Simulation summary

## SnS₂ in Pa-3
LC-ωPBE results
computed band gap: 4.82 eV
measured: SnS2 (hexagonal, P-3m1): band gap 2.22 eV (300 K)